Formula	Space group	Functional	Crystallographic density Dx [g/cm3]	Cohesive energy [eV per atom]
Ca6AlP5	P63/mcm	r2SCAN meta-GGA	2.13	4.02